Calculated properties

Compound & System & Theory & Remark & Result \\
\hline
amorphous SiO2 surface bearing 4.1 OH groups per nm² & reaction OH* + AcOH → OAc* + H2O (AcOH = acetic acid), 1.45 nm² slab cell, gas phase at 10 Pa & transition-state theory on rev-vdW-DF2//r²SCAN+rVV10 & not checked against measurements; one patch of a glass that a learned potential made; the slab has a lower form & Arrhenius activation energy for product desorption into the gas phase at 250 °C 0.44 eV; log10 k_des (k_des in s⁻¹) for the gaseous product at 250 °C 11.3 \\
gas-phase dissociative electron attachment e⁻ + SiMeF2 → SiF2 + CH3⁻ & - & CCSD(T)//ωB97X-D3(BJ) & not checked against measurements & 0 K thermochemical threshold energy 1.70 eV \\
gas-phase dissociative ionization e⁻ + SiH3(dmp) → SiH3 + dmp⁺ (rearranged) + 2 e⁻ & dmp: 3-dimethylaminopropyl & CCSD(T)//ωB97X-D3(BJ) & not checked against measurements & 0 K thermochemical threshold energy 8.58 eV \\
reactant complex of the gas-phase reaction Hf(CH3O)(MeCp)2(CH3) + SiH3NHSiH3 → Hf(N(SiH3)2)(MeCp)2(CH3) + CH3OH & singlet; second reactant: a molecular model of an imide bridge; surface modeled: silicon nitride & ωB97X-D3(BJ) & - & entropy relative to the separated reactants at 298 K and 1 bar -175.1 J/(mol K); Hirshfeld charge of the first reactant fragment 0.09 e \\